DFT results

We ran r2SCAN+SOC on the (010) surface of VMo3 (Immm) (slab thickness = 10.9 Å) and found that its work function Φ is 4.59 eV. We ran DFT-PBEsol on an arsenic-on-oxygen substitution (6-fold site) in SrCu2O3 (Pmmn) (site fraction 1/24) and found that its cell length a is 3.963 angstrom, its cell parameter along the b axis is 11.44 angstrom, its c is 3.604 angstrom, its average distance from the dopant site to its 2 nearest neighbors is 2.198 angstrom and its change in average atomic volume is 4.633 %.